First-principles data

Calculations on the Mo–Si complex (Mo_In–Si_In) in c-indium oxide (charge +2, spin 1, on the In site with 6 O at a mean 2.19 Å and the In site with 6 O at a mean 2.19 Å, about C1 symmetry, nucleus: In with 6 O at 2.12 to 2.33 Å, 3.4 Å from the atom with the most spin) with DD-PBE0 on HSE06 geometries (remark: rough, as it's sensitive to the k-mesh; the isotropic part lacks core polarization) yield an isotropic ¹¹⁵In hyperfine coupling a of 56.0 MHz and an axial ¹¹⁵In hyperfine coupling b (A∥ = a + 2b) of 1.02 MHz.